First-principles data

| Formula | Space group | Case | lab value | Method | Remark | Result |
|---|---|---|---|---|---|---|
| Pt(001)/P4mm-PbTiO3(001)/Pt(001) junction in short circuit | - | 17 cation planes thick, ending in TiO2, fcc Pt strained to fit the film, abrupt single-domain model, with Zr in place of all the outermost cations at its top interface, polarized toward the top interface | - | PBEsol on r2SCAN+rVV10 geometries | not checked against measurements; a band edge is near the Fermi level in r2SCAN+rVV10, so carriers may spill into the film | E_⊥ in the film (normal to the film plane, negative if opposing P) 2.0 MV/cm |
| amorphous Al2O3 surface bearing 7.2 OH groups per nm² | - | reaction [C6H5N]H* + Ru(EtCp)2 → [C6H5N]Ru(EtCp)* + EtCpH (Ru(EtCp)2 = bis(ethylcyclopentadienyl)ruthenium) at a full inhibitor layer of aniline (bound by aniline + OH* → C6H6N* + H2O; 4.5 per nm²), less one molecule per cell,, lateral cell area 1.11 nm², under 10 Pa of gas | - | transition-state theory on HSE06-D3(BJ)//r2SCAN+rVV10 | not checked against measurements; a higher saddle may lie on the way; crowded by its periodic images; one patch of a glass that a learned potential made; the slab has a lower form; with estimated vibrations | log10 of the net turnover frequency in s⁻¹ at 150 °C, neglecting competing reactions -43.0; log10 of the net turnover frequency in s⁻¹ at 250 °C, neglecting competing reactions -35.3; log10 of the net turnover frequency in s⁻¹ at 350 °C, neglecting competing reactions -30.0 |
| clean (0001) facet of Co | - | reaction HfCl4 → HfCl3* + Cl* at a full inhibitor layer of acetylacetone (enol) (bound by Hacac → C5H7O2* + ½ H2; 2.7 per nm²), less one molecule per cell,, 1.47 nm² of surface per supercell | - | r2SCAN+rVV10 | not checked against measurements | ΔE, separated reactants → adsorbed products -1.88 eV |
| AlAs (aluminum arsenide) | F-43m, #216 | 1/2[1-10](111) slip, shuffle set, p = 2×10²⁰ cm⁻³ | - | HSE06 on r2SCAN geometries | not checked against measurements | unstable SFE with out-of-plane relaxation only 1222 mJ/m² |
| tin atom replacing bismuth in a free-standing BiOCl monolayer | - | - | - | r2SCAN+rVV10 | not checked against measurements | formation energy when neutral (from α-Sn and solid Bi) 0.73 eV |
| gaseous SeH(OEt) | - | name: ethoxohydridoselenium | - | r2SCAN-D4//ωB97X-D3(BJ) | not checked against measurements; the ion is at best metastable | adiabatic ionisation energy 8.34 eV |
| conversion of Mo(NH2)F5* and H* to Mo(NH2)F4* and HF* on the mixed Mo–N termination of β-Mo2N(001) | - | - | - | optB88-vdW//rev-vdW-DF2 | this method puts whole depositions too far uphill | surface reaction energy ΔE, each adsorbate in its own cell -0.71 eV |
| InPt2Sc | Fm-3m, #225 | r2SCAN-relaxed structure | - | r2SCAN + spin-orbit coupling | the lattice has imaginary phonons at 295 K in one or more functionals | areal ballistic conductance for transport normal to the (001) plane 0.675 ×10¹⁵ S/m²; areal ballistic conductance for transport normal to the (110) plane 0.749 ×10¹⁵ S/m²; areal ballistic conductance for transport normal to the (111) plane 0.794 ×10¹⁵ S/m² |
| the aqueous cleavage of the Si-O bond of Si(OSiH3)2(OH)-OSiH3 (a cluster model of SiO2) by water (helped by NH4⁺) | - | 3 further explicit waters, etchant at 1 mol/L, an alternative to the lowest path found, associative path | - | r2SCAN-D4/SMD//B3LYP-D4 | this method missed its lab check | Δ‡G at 25 °C (greatest increase from the reactants or any preceding local minimum) 81.9 kJ/mol |
| Mg (magnesium) | P63/mmc, #194 | 1/3[-12-10](10-11) slip | - | PBEsol on r2SCAN geometries | not checked against measurements | γ_us (normal and lateral relaxation) 301 mJ/m² |
| 4H-silicon carbide | - | O_{i}, best-case growth conditions for incorporation, μ_O = -4.24 eV with the elemental standard state as zero | - | r2SCAN with HSE06 band edges | a lower state may be missing; not checked against measurements | defect formation energy at the valence band maximum (q = 0) 5.45 eV; defect formation energy at the valence band maximum (q = -1) 8.90 eV; defect formation energy at the valence band maximum (q = -2) 10.40 eV; defect formation energy at mid-gap 5.45 eV |
| silanol-terminated alpha-cristobalite SiO2 (101) surface (4.9 single OH/nm²) after a HF uptake of 4.9 molecules/nm² | - | periodic surface cell, 1.63 nm² in area | - | RPBE//r2SCAN+rVV10 | - | change in the vacuum level from the unmodified surface, with potentials aligned deep in the slab 0.98 eV |
| dissociative electron attachment to gas-phase Y(SiH3)3 producing Y(SiH3)2⁻ and SiH3 | - | - | - | r2SCAN-D4//ωB97X-D3(BJ) | not checked against measurements | minimum energy thermochemically required for the reaction at 0 K 0.81 eV |
| N_O in amorphous Ga-Zn oxide (Ga:Zn = 1:2) | - | at an O position whose bonds to Zn were 1.90, 1.92, 1.95 and 2.04 Å long before the defect was created | - | DD-PBE0 | a learned potential made the glass; not checked against measurements, and a related check on crystals missed; one site in one model | E_CBM - E(+1/-1) 1.88 eV; E(+1/-1) - E_VBM 2.26 eV |
| bare a-InGaZnO4 | - | F atom (bonded to Ga of the surface; F-surface Ga 1.75 Å) of reacted NF3 (split into NO (with O from the slab, on O), F (on In and Zn) and 2 × F (on Ga)), coverage 0.86 × 10¹⁴ cm⁻² | - | r2SCAN on r2SCAN+rVV10 geometries | one small patch, and a learned potential made the glass; other products may be lower | ground-state QTAIM charge of F -0.73 e; final-state Bader charge of F, including the core-hole charge 0.03 e; ΔN_Bader of the adsorbate (core-hole state minus ground state, overestimates charge transfer) 0.22 |
| CH3OH dissociation into CH3 and OH on the Si-terminated (011) surface of MnP-type RhSi (lattice axes b < a < c) | - | - | - | rev-vdW-DF2 | not checked against measurements | surface reaction energy ΔE, each adsorbate in its own cell -1.67 eV |
| oxygen vacancy in amorphous In–Ga–Zn–O (In:Ga:Zn = 5:1:3) | - | 168-atom supercell, sample 6 | - | HSE06 + transition-state theory with r2SCAN prefactors | a learned potential made the glass; not checked against measurements | E_a(D) of the defect (q = +2, 100–400 °C) 1.30 eV; log10 of the diffusion pre-exponential factor D_0 in cm²/s, charge state +2, 100 to 400 °C 0.1 |
| GaEt3 adsorbed on Mo(110), with half a layer of O in threefold hollows (2×1) | - | coverage 0.89 per nm², reacted: split into GaC4H10 (on O) and C2H5 (on Mo), 1 Ga-C bond opened | - | r2SCAN+rVV10 | not checked against measurements; other products may be lower | energy change on reactive adsorption of the gas-phase molecule (negative if exothermic) -2.08 eV |
| Si(100)-(2×1) with two H atoms per dimer, one at each end | - | C atom (in C11H21O2; bonded to 4 C; one of 2 alike) of reacted 2,2,6,6-tetramethyl-3,5-heptanedione (enol) (turned into C11H21O2 (with H from the slab, on Si)), coverage 0.42 × 10¹⁴ cm⁻² | - | r2SCAN ΔSCF on r2SCAN+rVV10 geometries | its lab check passed, but had no case like this; other products may be lower | C 1s core ionization energy (relative to the vacuum level of the surface with no adsorbate, calibrated using one experimental peak) 289.53 eV |
| pseudomorphic Ru on V(100) | - | 1 monolayer | - | r2SCAN+rVV10 | the slab's magnetism may be an artefact | vacuum level relative to the Fermi level 4.11 eV; minimum interatomic distance between the first monolayer and substrate V 2.45 Å; Bader charge per atom in the first layer -0.86 e; top-layer spin magnetic moment per atom (Hirshfeld, absolute value) 0.01 μ_B; E_d − E_F of the surface layer -1.38 eV |
| bare TiN(100) | - | reaction Ru(PhEt)(Et-chd) → Ru(PhEt)* + Et-chd* (Ru(PhEt)(Et-chd) = (1-ethyl-1,4-cyclohexadiene)(ethylbenzene)ruthenium), 1.16 nm² cell, gas at 10 Pa | - | transition-state theory on r2SCAN+rVV10 | this method missed its lab check on sticking probabilities; a lower path may exist; a lower, reacted state exists; crowded by its periodic images; other bonds change too; the saddle may be that of another motion | activation energy for reaction out of the adsorbed state from the Arrhenius equation at 250 °C 1.35 eV; log₁₀ of the Arrhenius prefactor for the surface reaction starting from the adsorbed state, in s⁻¹, at 250 °C 13.0; log10 of the surface reaction rate constant relative to the adsorbed state, k in s⁻¹, T = 250 °C 0.0; log10 k_r (reverse reaction, k_r in s⁻¹) at 250 °C -9.4; lg of the reactive collision probability at the surface at 250 °C -6.9 |
| one K atom on substrate-free monolayer 1H-WS2 with one vacant W site | - | - | - | HSE06+rVV10 on r2SCAN+rVV10 geometries | the same calculation in r2SCAN+rVV10 missed its lab check | adsorption energy at the most stable site, relative to the isolated atom (positive = bound) 3.46 eV; energy at the penetration transition state, referenced to the free atom -0.69 eV; lowest-energy-site energy with respect to an adatom on the pristine monolayer -2.05 eV; relative energy of the pass-through transition state (zero: adatom on pristine sheet) 0.71 eV |
| V2B3 | Cmcm, #63 | - | formation enthalpy = -345.18 kJ/mol (298 K) | r2SCAN+rVV10//rev-vdW-DF2 | not checked against measurements | formation energy -0.86 eV/atom |
| rutile TiO2 supercell (8 formula units) with 1 Al substituting for Ti and 1 F for O | - | lowest-energy arrangement considered, -2% biaxial epitaxial strain, (110) film, space group Cm, No. 8, ideal rutile axes ordered a ≤ b | - | LDA | the same calculation in PBEsol on the r2SCAN+rVV10 structure missed its lab check | optical dielectric constant along the a axis 6.23; optical dielectric constant along the b axis 6.23; electronic (ion-clamped) permittivity along c 7.22 |